DFT results

When calcite-type ScBO3 is calculated with DFT (r2SCAN), the net magnetic moment μ is 0.00 μB/atom.

We ran DFT (r2SCAN) on cubic K3AlF6 and found that its volume is 15.6 Å3/atom.

When Ba2TaN3 (space group C2/c) is calculated with r2SCAN+rVV10, the volume is 19.9 Å3/atom.

We ran DFT (r2SCAN) on CsTlO2 (space group R-3m) and found that its formation energy per atom is -1.05 eV/atom.

When KInO2 (space group R-3m) is calculated with hybrid DFT (HSE06), the computed E_g (direct) is 3.87 eV, the mass per unit volume is 5.33 g/cm3 and the decomposition energy (negative if stable) is -91 meV atom⁻¹.

When Ba2SbCl (space group R-3m) is calculated with hybrid DFT (HSE06), the computed bandgap energy is 1.40 eV.

When YOI (space group P4/nmm) is calculated with DFT (r2SCAN), the ε_elec from r2SCAN is 4.38.

When Ba2BiBr (space group R-3m) is calculated with r2SCAN+rVV10, the volume is 42.3 Å3/atom.